First-principles data

formula, space group, theory, average net Bader charge per Mn atom [e], average net Bader charge per Co atom [e], average net Bader charge per Pd atom [e], average net Bader charge per Ga atom [e]
MnCoPdGa, F-43m, r²SCAN, 0.72, -0.14, -0.90, 0.32